First-principles data

Q: What does r²SCAN+rVV10 give for Ca2Mn2Si2C (I4/mmm)?
A: The formation energy is -0.34 eV per atom.